Calculated properties

According to r2SCAN+rVV10, an unsupported w-GaN(0001) film (P6_3mc, 6 cation layers) (2 by 2 cell, the positive face taking up 1 Cl⁻ and the negative face the same number of H⁺ for every 35 Å²) (remark: not checked against measurements; without spin, though a triplet is lower in r2SCAN+rVV10; it may have no barrier to the lower form; only metastable) has an average bond length of Cl bonded to 1 cation at the positive polar face of 2.18 Å, a mean Bader charge on Cl coordinated by 1 cation(s), positive face of the polarisation of -0.64 e, a ⟨dM–N⟩ for μ_4-N at the positive polar surface of 1.96 Å and an avg. Bader charge of N (CN = 4, +P surface) of -1.58 e.